DFT results

tetragonal Al5Mn2Ti (P4/mmm) by DFT (r2SCAN) -> total magnetic moment per atom 0.8 μB/atom
cubic NaO6Re2 (Fm-3m) by DFT (r2SCAN) -> incompressibility 251 GPa
hexagonal AlN2Ti3 (P6_3/mmc) by DFT (r2SCAN) -> E_form -1.5 eV per atom
hexagonal CoGeNi (P6_3/mmc) by DFT (r2SCAN) -> total magnetic moment per atom 0.0 μB/atom